DFT results

## (0001) ZnCu2NiSb2 surface [R3m], without spin polarization
r2SCAN meta-GGA results
surface formation energy: 0.8 J m⁻²